Task: estimate the r²SCAN+rVV10//rev-vdW-DF2 result for the H-transfer step from adsorbed CH<sub>3</sub>C(CH<sub>2</sub>)OH to the Ru(0001) surface, CH<sub>3</sub>C(CH<sub>2</sub>)OH* → CH<sub>3</sub>C(CH)OH* + H* (remark: not checked against measurements).
Answer: Δ<sub>r</sub>E for separately adsorbed species -0.45 eV

Task: estimate the RPBE//rev-vdW-DF2 result for the reaction BN* → B* + N* on Ni/Si-terminated NiSi(111) (remark: not checked against measurements).
Answer: Δ<sub>r</sub>E for separately adsorbed species 0.28 eV